DFT results

crystal; space group; system; theory; Mo-P bond length (most elongated bond of this type) under a shear strain of 0% [Å]; Mo-P bond length (most elongated bond of this type) under a shear strain of 1.4% [Å]; Mo-P bond length (most elongated bond of this type) under a shear strain of 3.5% [Å]; Mo-P bond length (most elongated bond of this type) under a shear strain of 7% [Å]; Mo-P bond length (most elongated bond of this type) under a shear strain of 10.5% [Å]; Mo-P bond length (most elongated bond of this type) under a shear strain of 14% [Å]
MoP; P-6m2; WC-type structure, in shear on (0001) along [1-100], other stresses relaxed; r²SCAN; 2.453; 2.471; 2.499; 2.552; 2.615; 2.695